Computed values

## Bi₃PtSn (space group #12)
r²SCAN+rVV10 results
(ρλ)_max (worst transport axis): 33.6 ×10⁻¹⁶ Ω m²

## C₅H₂BrI₂N (space group #62)
r²SCAN+rVV10 results
C 2p PDOS per atom integrated over occupied states: 2.6
C 2p-band center vs. VBM (occupied states): -5.05 eV
H 1s PDOS per atom integrated over occupied states: 0.7
H 1s-band center vs. VBM (occupied states): -5.93 eV
N 2p PDOS per atom integrated over occupied states: 3.4
N 2p-band center vs. VBM (occupied states): -3.59 eV

## La6AsO12 (space group R-3)
DFT (r2SCAN) results
La 5d PDOS per atom integrated over occupied states: 1.1
occupied La 5d band centre relative to EF: -1.91 eV
La 4f PDOS per atom integrated over occupied states: 0.2
occupied La 4f band centre relative to EF: -0.97 eV
As 4s PDOS per atom integrated over occupied states: 0.7
occupied As 4s band centre relative to EF: -8.30 eV

## Ge₆Os₇Sc₄ (space group #229)
DFT (r2SCAN) results
bare plasma frequency ωpl: 2.35 eV
rms band velocity at the Fermi level: 1.92 ×10⁵ m/s
product of electrical resistivity ρ and carrier mean free path λ: 19.0 ×10⁻¹⁶ Ω m²
transport spin polarisation: -12 %